Simulation summary

crystal & symmetry & functional & formation enthalpy [eV per atom] \\
\hline
Ba2SnTe2F2 & P-4m2, #115 & r2SCAN+rVV10 & -2.42 \\
MnCo2Ni5 & Fmm2, #42 & DFT (r2SCAN) & -0.07 \\
C5H7N5O6 & P-1 & r2SCAN+rVV10 & -0.51 \\
Sc4Ni5Zn & P4/mmm, #123 & DFT (r2SCAN) & -0.42 \\
Ba2CuAlF9 & P2_1, #4 & DFT (r2SCAN) & -3.58 \\
BaSrCu3AmO7 & Pmm2, #25 & DFT (r2SCAN) & -1.97 \\
Sr2Ru2Ge2C & C2/m & DFT (r2SCAN) & -0.53 \\
MgNiGe & Pnma, #62 & DFT (r2SCAN) & -0.36 \\
Cs2MgZn2Se4 & C2/m, #12 & r2SCAN+rVV10 & -1.22 \\
HgHfCl6 & R-3, #148 & r2SCAN+rVV10 & -1.65 \\
EuPd2(SO4)4 & C2/m & DFT (r2SCAN) & -1.44 \\
Y2Mn3Al9 & Cmcm, #63 & DFT (r2SCAN) & -0.38 \\